DFT results

trigonal In<sub>6</sub>PAs<sub>5</sub> (P3m1, No. 156), neutral In vacancy defect (Vac<sub>In</sub>) (site 1 of 6), 36-atom cell, chemical potentials of the pure elements by PET-MAD-S 1.6 (machine-learned potential) -> defect formation energy 3.99 eV
tetragonal Cu<sub>2</sub>Co (I4/mmm, No. 139), (001)-oriented surface, 5.6 Å thick by PBE -> magnetic moment 0.56 μ_B/atom
ZnGeO<sub>2</sub>, sheet by PBE (remark: doubtful) -> E<sub>vac</sub> − E<sub>VBM</sub> 4.92 eV
trigonal Bi<sub>2</sub>Mg<sub>2</sub>Ca (P-3m1, No. 164), In on the Mg site (In<sub>Mg</sub>), site fraction 1/12 by PBEsol (remark: doubtful) -> total spin magnetic moment of the cell 0.197 μ_B, maximum local spin moment 0.030 μ_B
tetragonal CdNi<sub>2</sub>O<sub>4</sub> (I4<sub>1</sub>/a, No. 88) by PET-OMat-S (machine-learned potential) -> C44 61.39 GPa, largest normal-mode wavenumber at the simulation cell's Brillouin-zone center 630.0 cm-1, ν (Hill average) 0.362, polycrystalline P-wave velocity 5.443 km s⁻¹, transverse acoustic velocity v<sub>T</sub> in polycrystalline form 2.530 km s⁻¹, θ<sub>D</sub> from elastic constants 376.3 K
Fe2Ni3, (100) film, about 7 Å thick ({211} on the underlying cubic axes), with Pd for the outermost Ni by PBE -> DOS within ~0.2 eV of E<sub>F</sub> 1.050 states/eV per atom, DOS spin polarization near E<sub>F</sub> -72.28 %, maximum local spin moment 2.917 μ_B
layered alpha-lithium aluminate, (11-20)-oriented surface, 4.2 Å thick by r²SCAN+D4 -> theoretical E<sub>g</sub>^dir 3.103 eV
trigonal ordered GaTe<sub>0.5</sub>Se<sub>0.5</sub> (P-3m1, No. 164), sheet, 2L by PET-OMAD-S+D3(BJ) (machine-learned potential) -> cleavage energy E<sub>cl</sub> 0.44 J/m^2
BiSbTe3 (P21/m), sheet, 1 layer by HSE06@PBE -> theoretical E<sub>g</sub>^dir 1.399 eV
NbW (Cmmm), (010) surface, 9.0 Å film by PBE -> DOS within ~0.2 eV of E<sub>F</sub> 0.838 states/eV per atom
bunsenite (nickel oxide), (001)-oriented surface, 8.4 Å thick by vdW-DF-cx (remark: not the ground state; doubtful) -> magnetic moment 0.79 μ_B/atom
tetragonal ordered TiPtSi<sub>0.5</sub>Ge<sub>0.5</sub> (P-4m2, No. 115), Cu on the Pt site (Cu<sub>Pt</sub>), site fraction 1/8 by PBEsol -> substitution energy E<sub>sub</sub> 2.54 eV